Simulation summary

crystal & system & theory & remark & result \\
\hline
clean Ru(0001) surface & reaction Ru(tmm)(CO)3 → Ru(tmm)(CO)2* + CO* (Ru(tmm)(CO)3 = tricarbonyl(trimethylenemethane)ruthenium) at a full inhibitor layer of ethanethiol (bound by EtSH → C2H5S* + ½ H2; 6.3 per nm²), less one molecule per cell,, 1.57 nm² cell, gas at 10 Pa & transition-state theory on optB88-vdW//r2SCAN+rVV10 & not checked against measurements; a spectator ligand has slipped on or left its metal; from a constrained structure, not a true saddle; the inhibitors move aside, over an unknown barrier; the product can fall back, so it assumes a further step that takes 1 s; the top may be a constrained point on the way into the layer; with estimated vibrations & log10 of the net rate per site in s⁻¹ at 150 °C, ignoring competing reactions -19.5; log10 of the net rate per site in s⁻¹ at 250 °C, ignoring competing reactions -17.4; log10 of the net rate per site in s⁻¹ at 350 °C, ignoring competing reactions -16.9 \\
methylated amorphous SiO₂ with 2.8 Si-CH₃/nm² and 1.4 OH/nm² (model of SiOCH) & reaction [C2H3O2]* + Ru(tmm)(CO)3 → [C2H3O2]Ru(tmm)(CO)2* + CO (Ru(tmm)(CO)3 = tricarbonyl(trimethylenemethane)ruthenium) at a full inhibitor layer of acetic acid (bound by AcOH + OH* → C2H3O2* + H2O; 0.7 per nm²), 1.45 nm² cell, gas at 10 Pa & transition-state theory on ωB97M-V//r2SCAN+rVV10 & not checked against measurements; an unconfirmed saddle; one patch of a glass that a learned potential made; the slab may have a lower form; with estimated vibrations & log10 of the net rate per site in s⁻¹ at 150 °C, ignoring competing reactions -17.6; log10 of the net rate per site in s⁻¹ at 250 °C, ignoring competing reactions -14.3; log10 of the net rate per site in s⁻¹ at 350 °C, ignoring competing reactions -12.1 \\
bare W(110) & reaction Hf(NMe2)4 → C8H23HfN4* + H* (by C-H scission; Hf(NMe2)4 = tetrakis(dimethylamido)hafnium) at a full inhibitor layer of chlorotrimethylsilane (bound by SiMe3Cl → SiC3H9* + Cl*; 2.0 per nm²), less one molecule per cell,, 1.48 nm² cell, gas at 10 Pa & transition-state theory on rev-vdW-DF2//r2SCAN+rVV10 & not checked against measurements; an unconfirmed saddle; assumes that the H is carried off; the inhibitors move aside, over an unknown barrier; with estimated vibrations & log10 of the net rate per site in s⁻¹ at 150 °C, ignoring competing reactions 4.1; log10 of the net rate per site in s⁻¹ at 250 °C, ignoring competing reactions 4.1; log10 of the net rate per site in s⁻¹ at 350 °C, ignoring competing reactions 4.0 \\
non-crystalline HfO₂ with 6.7 surface OH groups per square nanometer & reaction HfCp(OMe)3 → Hf(C5H5)(OMe)2* + OMe* (HfCp(OMe)3 = (cyclopentadienyl)trimethoxohafnium), 1.19 nm² cell, gas at 10 Pa & transition-state theory on r2SCAN+rVV10 & this method missed its lab check on sticking probabilities; a lower path may exist; one patch of a glass that a learned potential made; the product can fall back, so it assumes a further step that takes 1 s; with estimated vibrations & log10 of the net rate per site in s⁻¹ at 150 °C, ignoring competing reactions -4.5; log10 of the net rate per site in s⁻¹ at 250 °C, ignoring competing reactions -3.5; log10 of the net rate per site in s⁻¹ at 350 °C, ignoring competing reactions -2.8; log10 of the net rate per site in s⁻¹ at 450 °C, ignoring competing reactions -3.7 \\